Task: estimate the optB88-vdW result for ordered PbS$_{0.25}$Se$_{0.5}$Te$_{0.25}$ in #6.
Answer: hole effective mass (harmonic mean over directions) 0.247 m₀

Q: What does PBEsol give for ordered Ga$_{0.75}$Al$_{0.25}$N in #6?
A: The hole effective mass (harmonic mean over directions) is 0.573 m₀, the G$_{Hill}$ is 109.5 GPa, the Hill Young's modulus E$_H$ is 276.1 GPa, the VRH Poisson's ratio is 0.260 and the empirical Vickers hardness estimate is 16.54 GPa.

Q: What does PBEsol+U give for CSiO4 in Cmmm (remark: doubtful)?
A: The hole effective mass (harmonic mean over directions) is 2.383 m₀.

Task: estimate the PBE+D3(BJ) result for ordered W$_{0.75}$Mo$_{0.25}$S$_2$ in #187.
Answer: hole effective mass (harmonic mean over directions) 0.674 m₀

Task: estimate the r2SCAN result for cesium manganese trichloride in #166 (+3% uniaxial strain along [1-100]) (remark: not the ground state; doubtful).
Answer: hole effective mass (harmonic mean over directions) 1.401 m₀

Q: What does rSCAN give for InAlO3 in P63/mmc?
A: The hole effective mass (harmonic mean over directions) is 1.490 m₀.

Task: estimate the PBEsol result for HfWO$_5$ in #107 (remark: doubtful).
Answer: hole effective mass (harmonic mean over directions) 1.623 m₀

Task: estimate the PBE+SOC result for La$_2$S$_2$Se in #164.
Answer: hole effective mass (harmonic mean over directions) 1.734 m₀